We ran r²SCAN+SOC on the tetragonal Al$_{4}$Pt$_{2}$RhRu(110) surface (P4mm) (film 6.5 angstroms in thickness) and found that its WF is 4.84 eV.
When the tetragonal CuNiSc(110) surface (I4mm) (film 4.5 angstroms in thickness) is calculated with DFT-r2SCAN, the WF is 3.20 eV.
We ran HSE12s on the (001) surface of Ag4Al7 (C2/m) (13.1 Å film) and found that its WF is 4.32 eV.
We ran LDA+U on the hexagonal CuSiSm(11-20) surface (P6$_{3}$/mmc) (film 4.1 angstroms in thickness) and found that its WF is 3.89 eV.
When the orthorhombic AlIrLa(010) surface (Pnma) (film 6.4 angstroms in thickness) is calculated with DFT-PBEsol, the WF is 3.29 eV.
When a slab model of the (10-10) surface of MnNi$_{5}$ (~7 Å thick ({11-20} of the parent hexagonal lattice), outermost Ni replaced by Pt) is calculated with MS-B86bl, the WF is 5.06 eV.
We ran DFT (LDA) on the (100) surface of Ag2CuSnSe4 (I-42m) (5.7 Å film) and found that its WF is 5.21 eV.
We ran DFT-HSE06 on the hexagonal AlC$_{2}$STi$_{4}$(11-20) surface (P-6m2) (film 7.8 angstroms in thickness) and found that its WF is 3.30 eV.